Within DFT (r2SCAN), Ni₅Cu [P6̄m2] is found to have a per-atom electron population of the occupied Ni(3d) states of 8.8, a normalized first moment of the occupied Ni 3d projected density of states about E_F of -2.36 eV, a per-atom electron population of the occupied Cu(3d) states of 9.8 and a normalized first moment of the occupied Cu 3d projected density of states about E_F of -2.99 eV.
Within DFT (r2SCAN), Ce2S3F [Ibam] is found to have a per-atom electron population of the occupied F(2p) states of 5.5 and a normalized first moment of the occupied F 2p projected density of states about E_F of -5.19 eV.